Simulation summary

Within r²SCAN on HSE06 geometries, Co substituting for Al in wurtzite AlN (charge -1, spin 3/2, about C3v symmetry, nucleus: Al with 4 N at 1.84 to 1.91 Å, 3.06 Å from the atom with the most spin, mean of 3 alike) (remark: the isotropic part lacks core polarization) is found to have an isotropic component of the aluminum-27 hyperfine interaction of 1.57 MHz and a ²⁷Al dipolar hyperfine coupling b (A∥ = a_iso + 2b) of 0.64 MHz.

A complex of Ge substituting for Al and N substituting for O in alpha-Al₂O₃ (charge +1, spin 1/2, about C1 symmetry, nucleus: Al with 5 O at 1.82 to 1.98 Å and 1 N at 2.05 Å, 2.05 Å from the atom with the most spin) was studied in DD-PBE0 on HSE06 geometries (remark: the isotropic part lacks core polarization), where its isotropic component of the aluminum-27 hyperfine interaction equals -4.62 MHz and its ²⁷Al dipolar hyperfine coupling b (A∥ = a_iso + 2b) equals 2.67 MHz.